CuMg5O6 (copper magnesium oxide) in C2/m
functional: r2SCAN shifted to the HSE06 gap
energy at which direct absorption first reaches 1 per micrometre: 3.67 eV
theoretical absorption onset energy minus bandgap: 0.04 eV
energy at which direct absorption first reaches 10 per micrometre: 4.49 eV
linear absorption coefficient (direct transitions, 589 nm): 0.00 per μm
ideal solar cell efficiency η (thickness L = 0.5 μm, direct absorption): 0.4 %

K2TeO4 in Fddd
functional: r2SCAN shifted to the HSE06 gap
energy at which direct absorption first reaches 1 per micrometre: 5.03 eV
theoretical absorption onset energy minus bandgap: 0.33 eV
energy at which direct absorption first reaches 10 per micrometre: 5.44 eV
linear absorption coefficient (direct transitions, 589 nm): 0.00 per μm
ideal solar cell efficiency η (thickness L = 0.5 μm, direct absorption): 0.0 %

Bi2P4O13 in C2/c
functional: r2SCAN shifted to the HSE06 gap
energy at which direct absorption first reaches 1 per micrometre: 6.42 eV
theoretical absorption onset energy minus bandgap: 0.09 eV
energy at which direct absorption first reaches 10 per micrometre: 6.52 eV
linear absorption coefficient (direct transitions, 589 nm): 0.00 per μm
ideal solar cell efficiency η (thickness L = 0.5 μm, direct absorption): 0.0 %

RbAgMgS2 (rubidium silver magnesium sulfide) in Cmme
functional: r2SCAN+rVV10 shifted to the HSE06 gap
energy at which direct absorption first reaches 1 per micrometre: 3.40 eV
theoretical absorption onset energy minus bandgap: 0.21 eV
energy at which direct absorption first reaches 10 per micrometre: 4.18 eV
linear absorption coefficient (direct transitions, 589 nm): 0.00 per μm
ideal solar cell efficiency η (thickness L = 0.5 μm, direct absorption): 1.7 %